Calculated properties

compound & symmetry & theory & result \\
\hline
Ba$_2$CuAu$_3$Bi$_4$ & No. 115 & r2SCAN+rVV10 & unscreened intraband plasma energy 3.97 eV; minimum Drude plasma frequency over polarization directions 1.98 eV; lowest plasmon energy ħω_pl 10.83 eV; α$_s$ (opaque sample) 47 %; visible light transmittance of a 10 nm film 26 %; width of the hyperbolic frequency range 0.00 eV \\
Li$_4$MgPt$_2$Al & No. 115 & r²SCAN & unscreened intraband plasma energy 5.66 eV; minimum Drude plasma frequency over polarization directions 5.07 eV; lowest plasmon energy ħω_pl 7.43 eV; localized surface plasmon resonance quality factor −ε$_1$/ε$_2$ at 633 nm 1.4; α$_s$ (opaque sample) 24 %; visible light transmittance of a 10 nm film 39 % \\
Ba2AuGaP & P21/m & r2SCAN+rVV10 & unscreened intraband plasma energy 2.27 eV; minimum Drude plasma frequency over polarization directions 1.47 eV; lowest plasmon energy ħω_pl 10.21 eV; α$_s$ (opaque sample) 60 %; visible light transmittance of a 10 nm film 46 %; width of the hyperbolic frequency range 0.48 eV \\
Ti4GaSbN2 & P-6m2 & r²SCAN & unscreened intraband plasma energy 4.07 eV; minimum Drude plasma frequency over polarization directions 2.05 eV; lowest plasmon energy ħω_pl 16.10 eV; localized surface plasmon resonance quality factor −ε$_1$/ε$_2$ at 633 nm 0.01; α$_s$ (opaque sample) 41 %; visible light transmittance of a 10 nm film 22 % \\
Pd8Al2Sn & C2/m & r²SCAN & unscreened intraband plasma energy 5.50 eV; minimum Drude plasma frequency over polarization directions 5.05 eV; localized surface plasmon resonance quality factor −ε$_1$/ε$_2$ at 633 nm 0.44; α$_s$ (opaque sample) 34 %; visible light transmittance of a 10 nm film 30 %; width of the hyperbolic frequency range 0.00 eV \\
YScMgAg & No. 99 & r²SCAN & unscreened intraband plasma energy 3.68 eV; minimum Drude plasma frequency over polarization directions 2.86 eV; lowest plasmon energy ħω_pl 11.36 eV; localized surface plasmon resonance quality factor −ε$_1$/ε$_2$ at 633 nm 0.27; α$_s$ (opaque sample) 43 %; visible light transmittance of a 10 nm film 36 % \\
Co5Al3 & Cmmm & r²SCAN & unscreened intraband plasma energy 4.81 eV; minimum Drude plasma frequency over polarization directions 4.51 eV; lowest plasmon energy ħω_pl 18.95 eV; localized surface plasmon resonance quality factor −ε$_1$/ε$_2$ at 633 nm 0.47; α$_s$ (opaque sample) 42 %; visible light transmittance of a 10 nm film 33 % \\
FePd$_6$In & No. 123 & r²SCAN & unscreened intraband plasma energy 4.72 eV; minimum Drude plasma frequency over polarization directions 4.53 eV; localized surface plasmon resonance quality factor −ε$_1$/ε$_2$ at 633 nm 0.39; α$_s$ (opaque sample) 33 %; visible light transmittance of a 10 nm film 18 %; width of the hyperbolic frequency range 0.00 eV \\
RhSnS$_3$ & No. 11 & r2SCAN+rVV10 & unscreened intraband plasma energy 1.80 eV; minimum Drude plasma frequency over polarization directions 1.42 eV; lowest plasmon energy ħω_pl 19.80 eV; threshold photon energy ħω_ib for interband absorption 0.30 eV; α$_s$ (opaque sample) 57 %; visible light transmittance of a 10 nm film 33 % \\
TaVMo$_6$ & No. 65 & r²SCAN & unscreened intraband plasma energy 7.05 eV; minimum Drude plasma frequency over polarization directions 6.82 eV; lowest plasmon energy ħω_pl 11.09 eV; localized surface plasmon resonance quality factor −ε$_1$/ε$_2$ at 633 nm 0.10; α$_s$ (opaque sample) 34 %; visible light transmittance of a 10 nm film 15 % \\